| Formula | Case | Method | Remark | Result |
|---|---|---|---|---|
| Ta(110) (clean surface) | ordered monolayer of the thiol C4H10S (R-SH → RS* + ½ H2, R = butyl) | r2SCAN+rVV10 on rev-vdW-DF2 geometries | this kind of calculation missed its lab check | packing density with the lowest energy per molecule (out of 3.72, 4.35 and 5.21) 3.72 molecules/nm² |
| α-cristobalite SiO₂(101) surface with 4.9 single silanol groups per nm² | Cl atom (in AlClH2N; bonded to Al) of the adsorbed product of the step O-AlCl2* + NH3 → O-AlCl(NH2)* + HCl (earlier: AlCl3 monomer binds at O-H and loses Cl as HCl), areal coverage of 0.61 per square nanometer | r2SCAN ΔSCF on r2SCAN+rVV10 geometries | not checked against measurements; the product may have lower forms | core-level Cl 2p3/2 binding-energy shift (relative to Cl bonded to Al in gaseous AlCl3) -1.37 eV; initial-state part of the Cl 2p3/2 shift (relative to Cl bonded to Al in gaseous AlCl3) -0.72 eV; final-state (screening) part of the Cl 2p3/2 shift (relative to Cl bonded to Al in gaseous AlCl3) -0.65 eV |
| β-Si₃N₄(0001) with 6.0 surface NH₂ and 6.0 surface NH species per square nanometre | reaction N-H* + InMe3 → N-InMe2* + CH4 (first ligand exchange), 1.50 nm² simulation cell | r2SCAN+rVV10 | - | length of the new In-N bond in the product 2.04 Å |
| OH-terminated amorphous HfO₂ (6.7 OH nm⁻²) | reaction Hf(NMe2)4 → HfC8H24N4(H)* (in which the surface's O-H bond parts, with what it took from the surface in brackets; Hf(NMe2)4 = tetrakis(dimethylamido)hafnium) at a full inhibitor layer of CF3COOH (bound by CF3COOH + OH* → C2O2F3* + H2O; 4.2 per nm²), less one molecule per cell,, 1.19 nm² periodic slab model | rev-vdW-DF2//r2SCAN+rVV10 | not checked against measurements; one patch of a glass that a learned potential made | reaction energy (from the separated reactants to the adsorbed products) -0.99 eV |
| an isolated pair of neutral Mg and Rb atoms | lowest electronic state found, spin-unrestricted | scalar-relativistic r2SCAN | - | expectation value of S² (0.5 Å apart) 0.75; expectation value of S² (0.6 Å apart) 3.75; expectation value of S² (0.7 Å apart) 3.75; expectation value of S² (0.8 Å apart) 0.76; expectation value of S² (0.9 Å apart) 0.77; expectation value of S² (1 Å apart) 0.78 |
| Y,Nb-codoped polar orthorhombic ZrO₂ (Pca2₁) with 6.25% Y and 6.25% Nb on the cation sites | biaxially strained (0%) (001) film, single Zr₂₈Y₂Nb₂O₆₄ SQS, coherent polarization reversal through the tetragonal structure | r²SCAN | the same calculation in r2SCAN+rVV10 missed its lab check; real films switch at far lower fields | intrinsic coercive field from the path's steepest slope (forward) 8.5 MV/cm; intrinsic coercive field from the path's steepest slope (backward) 7.8 MV/cm |
| a-InGaZnO₄ at a low density of 5.24 g/cm³ | O atom (bonded to 2 In and 2 Zn; 3.72 Å from the defect) at interstitial H (charge +1; as a hydroxyl; nearest metals Ga at 2.4 Å, Zn at 2.5 Å, In at 2.9 Å, Zn at 2.9 Å and Zn at 3.0 Å) | HSE06 on r2SCAN geometries | such values missed their lab check; a learned potential made the glass; includes a lasting rearrangement of the glass | quadrupole coupling C_Q of ¹⁷O 1.52 MHz |
| wurtzite-structure Ga₀.₇₅Sc₀.₂₅N with 2.08% of its cation sites occupied by Lu | stress-free, Ga₃₅Sc₁₂LuN₄₈ SQS supercell, one configuration | r2SCAN+rVV10 | not checked against measurements | lattice constant a 3.277 Å; lattice constant c 5.200 Å |
| a single Ru adatom on two layers of pseudomorphic Ta on W(110) | - | transition-state theory on r2SCAN+rVV10 | not checked against measurements; the added element's arrangement is assumed | rate per path of hopping in the easiest direction (25 °C) 53 s⁻¹; rate per path of hopping in the easiest direction (100 °C) 6900 s⁻¹; rate per path of hopping in the easiest direction (250 °C) 1.8e+06 s⁻¹; rate per path of hopping in the easiest direction (400 °C) 3.8e+07 s⁻¹ |
| cation-anion co-doped m-ZrO₂ (P21/c), Al on 12.5% of cation sites, F on 6.25% of anion sites | stress-free, Zr₂₈Al₄O₆₀F₄ SQS supercell, one configuration | HSE06 | - | mean static permittivity (at fixed strain) 18.6; lowest principal static permittivity (at fixed strain) 15.8; middle principal static permittivity (at fixed strain) 19.2; highest principal static permittivity (at fixed strain) 20.8 |
| hydroxylated α-Al2O3(0001), with 15.3 bridging OH per nm² | band of the O-H stretch of OH bonded to two Al (the higher in wavenumber of 2 such; one mode per cell) at the reacting site before the step O-H* + SiH3(NSi2H6) → O-SiH3* + disilazane, 1.4 nm² cell | rev-vdW-DF2 | such values missed their lab check in r2SCAN+rVV10 | harmonic wavenumber 3732 cm-1 |
| electron-attachment-induced cleavage of vapor-phase RhO₂ into neutral RhO and the atomic oxygen anion | - | CCSD(T)//ωB97X-D3(BJ) | not checked against measurements; some of this molecule's thresholds have a large triples correction | thermochemical threshold energy at 0 K 3.30 eV |